YFBr2 (P63/mmc), sheet, 2 layers by HSE12s → ionization potential 8.50 eV
RhPtGe (F-43m) by vdW-DF2 → near-Fermi-level density of states (DOS, window half-width ≈ 0.4 eV) 0.455 states/eV per atom
CaPdGe (010) surface (P2$_1$/c), 5.7 Å thick film by GGA-PBEsol → electron work function 3.55 eV
Nb$_2$Cr$_3$Co (R-3m), Cu-for-Co substitution ($\mathrm{Cu_{Co}}$), substitution level 1/4 by optB86b-vdW (remark: doubtful: it includes the strain energy of another functional's geometry) → energy of substitution 0.50 eV
WSeTe (Pmmn), two-dimensional (2D) nanosheet, number of layers: 1 by r²SCAN-L (remark: doubtful: it includes the strain energy of another functional's geometry) → formation energy -0.30 eV atom⁻¹
NbAuAl (P-6m2), neutral vacant Nb site ($\mathrm{Va_{Nb}}$), 36-atom supercell, elemental reference states by r²SCAN+D3(BJ)+SOC (remark: doubtful: it includes the strain energy of another functional's geometry) → energy of formation 1.38 eV
Sc$_4$AsTe$_2$Se$_2$ (C2/m) by BEEF-vdW → near-Fermi-level density of states (DOS, window half-width ≈ 0.4 eV) 0.416 states/eV per atom, mixing enthalpy with respect to I4/m Sc$_4$AsSe$_4$ and I4/m Sc$_4$AsTe$_4$ 20.10 meV/atom
ZrTi$_4$NbN$_6$ (P3m1), neutral vacant N site ($\mathrm{Va_{N}}$) (site 4 of 6), 48-atom supercell, elemental reference states by r²SCAN+D3(BJ) (remark: doubtful: the cells may differ in a second way, such as a distortion that only some of them made, so their differences needn't come from the stated change) → energy of formation 3.13 eV
La$_5$Ag$_4$Al (P4/mmm) by PET-OMat-S (machine-learned potential) (remark: without LO-TO splitting) → highest Γ-point phonon frequency 195 cm⁻¹
LaAg$_2$SnGe (I4mm), Ga-for-Ge substitution ($\mathrm{Ga_{Ge}}$), substitution level 1/5 by MS1 → near-Fermi-level density of states (DOS, window half-width ≈ 0.4 eV) 0.286 states/eV per atom
V$_4$InGaC$_2$ (P-6m2) by r²SCAN → near-Fermi-level density of states (DOS, window half-width ≈ 0.2 eV) 0.591 states/eV per atom
Ti$_4$BN$_2$ (Cmcm) by r²SCAN → near-Fermi-level density of states (DOS, window half-width ≈ 0.4 eV) 0.437 states/eV per atom
RuIr$_3$ (111) surface (Pm-3m), 11.0 Å thick film by r²SCAN → surface energy σ 2.63 J/m^2
MgHg$_3$S$_4$ (P-43m) by HSE12 → electron effective mass 0.14 m0
LaRu$_2$SiAs (100) surface (I4mm), 8.4 Å thick film by PBEsol+DMFT → largest local d moment surviving at long times in the paramagnet 0.129 μB, largest instantaneous d-electron local moment 1.462 μB, quasiparticle mass enhancement 1.116
CaPuO$_4$ (R-3m) by GGA-PBEsol → cell parameter a 3.836 Å, lattice parameter c 17.31 Å
Ag$_2$TeS (100) surface (Cmc2$_1$), 11.1 Å thick film by SG4 → computed smallest direct gap 0.380 eV
ScZr$_4$Cu (P4/mmm) by r²SCAN+SOC (remark: doubtful: it includes the strain energy of another functional's geometry) → formation energy -0.04 eV atom⁻¹
Ti$_2$TaNi$_2$Al$_5$ (100) surface (P4/mbm), 17.2 Å thick film by HSE12s → computed electronic band gap 0.00 eV
Y$_3$Au$_4$Ga$_2$ (001) surface (C2/m), 7.7 Å thick film by HSE → electron work function 3.97 eV
WAlO$_4$ (C2/m), Ta-for-Al substitution ($\mathrm{Ta_{Al}}$), substitution level 1/6 by r²SCAN → energy of substitution 1.81 eV
Hf$_5$CoZn$_4$ (110) surface (P4/mmm), 6.8 Å thick film by r²SCAN+rVV10 → electron work function 4.41 eV
WTa₅CN₅ (No. 6), v(Ta)⁰ defect (site 5 of 5), 24-atom supercell by GGA-PBEsol → near-Fermi-level density of states (DOS, window half-width ≈ 0.4 eV) 0.248 states/eV per atom
WSi$_3$O$_8$ (Immm) by r²SCAN (remark: doubtful: the cell and its end members may not have kept one structure) → mixing enthalpy with respect to P42/mnm SiO$_2$ and P42/mnm WO$_2$ 200.6 meV/atom